Simulation summary

Crystal	Case	Method	Remark	Bond length Cu-H [Å]	Shortest bond length Cu-Cu [Å]	Longest bond length Cu-Cu [Å]	Bond length Cu-Si (to the adsorbate) [Å]
bare Cu(111) surface	surface Cu atom (bonded to H and 9 Cu, and to Si of the adsorbate; 0.1 Å above the adsorbate-free surface's top heavy atom) beside intact adsorbed Si2H6, surface concentration Γ = 1.14 nm⁻²	r2SCAN+rVV10	partly dissociated, with a bond stretched by over 18%; at best metastable, as a reacted form is lower	1.81	2.47	2.66	2.42